{"compound": "the gas-phase protolysis RhF6 + HI → RhF5I + HF", "method": "ωB97X-D3(BJ)", "remark": "spin-contaminated; a ground state's spin is unsure", "length of the new rhodium–iodine bond in the first reaction product [angstrom]": 2.68, "first-product Mayer bond order for the newly created Rh–I bond": 0.68, "Hirshfeld charge q(Rh) in the first product [e]": 0.81}
{"compound": "gaseous RhI(CO)2⁻", "system": "doublet, anion of: dicarbonyliodorhodium", "method": "ωB97X-D3(BJ)", "distance between Rh and I [angstrom]": 2.664, "Rh(center)–C(ligand) distance [angstrom]": 1.850, "θ(C–Rh–C) [deg]": 94, "θ_min(C–Rh–I) [deg]": 127, "largest angle subtended at Rh by C and I [deg]": 139}
{"compound": "gaseous RhI(CO)3⁺", "system": "doublet, cation of: tricarbonyliodorhodium", "method": "ωB97X-D3(BJ)", "distance between Rh and I [angstrom]": 2.519, "smallest rhodium–carbon internuclear separation (central atom to ligand) [angstrom]": 1.972, "largest Rh–C separation between centre and ligand [angstrom]": 1.977, "smallest angle subtended at rhodium by two bonded carbon atoms [deg]": 93, "largest ∠C–Rh–C [deg]": 173, "θ_min(C–Rh–I) [deg]": 87}
{"compound": "gaseous RhI(CO)2", "system": "name: dicarbonyliodorhodium", "method": "ωB97X-D3(BJ)", "distance between Rh and I [angstrom]": 2.533, "smallest rhodium–carbon internuclear separation (central atom to ligand) [angstrom]": 1.803, "largest Rh–C separation between centre and ligand [angstrom]": 1.890, "θ(C–Rh–C) [deg]": 91, "θ_min(C–Rh–I) [deg]": 94, "largest angle subtended at Rh by C and I [deg]": 175}